Calculated properties

Calculations on the reaction O-Ru(EtCp)* + H2O → O-Ru(OH)* + EtCpH (co-reactant's ligand exchange; following O-H* + Ru(EtCp)(dmpd) → O-Ru(EtCp)* + Hdmpd; the grafted Ru is bonded to one O and one OH of the surface; dmpd = 2,4-dimethylpentadienyl) on hydroxylated α-cristobalite SiO2(101) with 4.9 single silanols per nm² (in-plane supercell area 1.63 nm²) with RPBE//r2SCAN+rVV10 (remark: r2SCAN+rVV10 missed its lab check on barriers; a lower path may exist; a spin crossing wasn't calculated) yield a reverse barrier (largest rise from a minimum to a saddle) of 0.48 eV.